DFT results

LaLuAl2O6 in I-42m (+1.2% uniaxial strain along [001]) was studied in DFT (PBE), where its harmonic mean of the directional hole effective masses equals 0.982 m_e, its strain energy equals 1.226 meV atom⁻¹ and its uniaxial normal stress (compression negative) equals 3.210 GPa. Cs2LiBiCl6 in P4/mmm, no. 123 was studied in PBE+D3(BJ) (remark: doubtful), where its harmonic mean of the directional hole effective masses equals 2.145 m_e. Within WC, B2NP in P3m1, no. 156 is found to have a harmonic mean of the directional hole effective masses of 0.326 m_e. Si5GeP8 in Cc was studied in DFT (PBE) (remark: doubtful), where its harmonic mean of the directional hole effective masses equals 2.082 m_e. SnZnTe2 in P-6m2, no. 187 was studied in rVV10 (remark: doubtful: the gap is so narrow that the bands may be inverted), where its harmonic mean of the directional hole effective masses equals 0.467 m_e. Within AM05, BaMoS4 in I41/a, no. 88 (ε_[001] = -3%, uniaxial) is found to have a harmonic mean of the directional hole effective masses of 1.197 m_e, a strain energy of 2.261 meV atom⁻¹ and a uniaxial normal stress (compression negative) of -0.823 GPa. ordered MoS1.25Se0.75 in P3m1, no. 156 (under biaxial strain of +1.2% in the (0001) plane) was studied in PBE+D3(BJ) (remark: doubtful: the gap is so narrow that the bands may be inverted), where its harmonic mean of the directional hole effective masses equals 0.831 m_e. Within DFT (PBEsol), HfWO5 in I4mm, no. 107 (remark: doubtful) is found to have a harmonic mean of the directional hole effective masses of 1.479 m_e. Within revTPSS, Li2HfTeO6 in R3, no. 146 (remark: doubtful) is found to have a harmonic mean of the directional hole effective masses of 2.378 m_e. Within r2SCAN meta-GGA, B3P2As in I-4m2, no. 119 (ε_[100] = -0.5%, uniaxial) is found to have a harmonic mean of the directional hole effective masses of 0.250 m_e, a strain energy of 0.388 meV atom⁻¹ and a uniaxial normal stress (compression negative) of -1.898 GPa. Within vdW-DF2, ordered W0.5Mo0.5Se0.25Te1.75 in P3m1, no. 156 is found to have a harmonic mean of the directional hole effective masses of 1.318 m_e. YInGa4Al2N8 in Pm, no. 6 (ε_[100] = +1.2%, uniaxial) was studied in GLLB-SC, where its harmonic mean of the directional hole effective masses equals 0.900 m_e. Within DFT (PBE), Mg2ScGa3O8 in Cm, no. 8 (under biaxial strain of +1.5% in the (001) plane) (remark: doubtful) is found to have a harmonic mean of the directional hole effective masses of 1.102 m_e. Pb2CrMoO8 in I-4m2 was studied in DFT (PBE) (remark: doubtful), where its harmonic mean of the directional hole effective masses equals 0.679 m_e. Within PBE+U, LiLaTi2O6 in Pmm2, no. 25 (remark: doubtful) is found to have a harmonic mean of the directional hole effective masses of 1.465 m_e. LaOI in P4/nmm, no. 129 was studied in DFT (PBE), where its harmonic mean of the directional hole effective masses equals 0.673 m_e.